Simulation summary

MnCoP(101) surface (space group Pnma, #62), slab: large / r2SCAN / r²SCAN adsorption energy of F -1.173 eV
HfNi₂Al₅(114) surface (space group I4/mmm, #139) / r2SCAN / r²SCAN adsorption energy of F -1.755 eV
Tb₂FeCo₃(10-11) surface (space group R-3m, #166) / r2SCAN / r²SCAN adsorption energy of F -2.393 eV
ScCu₃(112) surface (space group I4/mmm, #139) / r2SCAN / r²SCAN adsorption energy of F -2.085 eV